Computed values

Compound; Space group; Case; Theory; Remark; Result
monoclinic Pt2Ge5; C2/c, No. 15; point defect Cl_i; r²SCAN; with the framework broken; binding energy of one added Cl atom -0.82 eV
MAX-phase Ta2GaC; -; point defect Cl_i; r²SCAN; -; "binding energy of one added Cl atom -2.22 eV; volume that one added Cl atom takes up 18.2 Å³; change of the cell's net moment with one Cl atom added 0.00 μB"
WC-type VN; -; point defect Cl_i; r²SCAN; -; "binding energy of one added Cl atom -11.56 eV; volume that one added Cl atom takes up 21.8 Å³; change of the cell's net moment with one Cl atom added 0.00 μB"
MnP-type IrSi; Pnma, No. 62; point defect Cl_i; r²SCAN; with the framework broken; binding energy of one added Cl atom -3.74 eV
tetragonal NbPd4Pt4; I4/mmm, No. 139; point defect Cl_i; r²SCAN; -; "binding energy of one added Cl atom -4.51 eV; volume that one added Cl atom takes up 26.4 Å³; change of the cell's net moment with one Cl atom added 0.00 μB"
orthorhombic TiPtSi; Pnma, No. 62; point defect Cl_i; r²SCAN; -; "binding energy of one added Cl atom -4.53 eV; volume that one added Cl atom takes up 20.6 Å³; change of the cell's net moment with one Cl atom added 0.00 μB"
Mn2FeGe3; Cmmm; interstitial Cl; r²SCAN; -; "binding energy of one added Cl atom -1.60 eV; volume that one added Cl atom takes up 15.2 Å³; change of the cell's net moment with one Cl atom added 2.88 μB"
tetragonal YTaPt6; P4/mmm, No. 123; point defect Cl_i; r²SCAN; -; "binding energy of one added Cl atom -5.38 eV; volume that one added Cl atom takes up 28.0 Å³; change of the cell's net moment with one Cl atom added 0.00 μB"
tetragonal Al8Ge; I4/mmm, No. 139; point defect Cl_i; r²SCAN; sensitive to the k-mesh; binding energy of one added Cl atom -1.98 eV
cubic ordered InAs0.75P0.25; P-43m, No. 215; point defect Cl_i; r2SCAN+rVV10; may include the filling of a band; binding energy of one added Cl atom -1.24 eV
Fe3Pd; Fm-3m; interstitial Cl; r²SCAN; -; "binding energy of one added Cl atom -4.05 eV; volume that one added Cl atom takes up 25.2 Å³; change of the cell's net moment with one Cl atom added -0.88 μB"
cubic ScHf3N4; Pm-3m, No. 221; point defect Cl_i; r²SCAN; with one N atom pushed out of its site, with the framework broken; binding energy of one added Cl atom -6.92 eV
tetragonal BiIn3Te2; I4/mmm, No. 139; point defect Cl_i; r2SCAN+rVV10; sensitive to the k-mesh, with the framework broken; binding energy of one added Cl atom 0.10 eV